Calculations on BaCuScTe₃ [Cmcm, #63] with r2SCAN (remark: without LO-TO splitting) yield a highest phonon wavenumber at q = 0 (without LO–TO splitting) of 213 cm⁻¹.